First-principles data

1. MgPb2SnS4 (#10), uniaxial strain ε = +1.2% along [100]: r²SCAN longest distance from Mg to its first shell of neighbours 2.739 Å, mean transverse strain -0.337 %